DFT results

Within PET-MAD-S 1.6 (machine-learned potential), the strontium hafnium bismuth antimonide SrHfBi2Sb2 (Aem2, no. 39) is found to have a lowest ω_opt(Γ) (< 0 if imaginary) of -120.3 cm⁻¹.